Calculated properties

formula, symmetry, system, theory, remark, result
Cr4GeC2As, P-6m2, "P substituting for C, 1 in 8", r2SCAN, -, density of states within about 0.4 eV of the Fermi level 0.541 states/eV per atom; spin polarisation near the Fermi level 27.11 %; largest spin moment on one atom 2.487 μB
β-Ti3Au, Pm-3n, "Hf substituting for Au, 1 in 8", GAM, doubtful: it includes the strain energy of another functional's geometry, substitution energy 1.55 eV